Compound  Symmetry  Theory  Shear modulus [GPa]  Young's modulus [GPa]  Poisson ratio  Density [g/cm³]  Hydrostatic bulk modulus [GPa]  Universal anisotropy index
BiAuO<sub>3</sub>  No. 62  r2SCAN+rVV10  30.4  79.2  0.30  10.4  63.1  3.0